{"formula": "VS2", "case": "sheet, two layers, turned 180°, S over a hollow", "xc": "PBE+D3(BJ)", "average DOS within approximately ±0.2 eV of the Fermi level [states/eV per atom]": 0.411, "spin polarization near EF [%]": -25.20, "maximum site-projected spin moment [μ_B]": 0.788, "interlayer binding energy of the bilayer [J m⁻²]": 0.579}
{"formula": "TaS2", "case": "sheet", "xc": "r2SCAN", "average DOS within approximately ±0.2 eV of the Fermi level [states/eV per atom]": 0.475}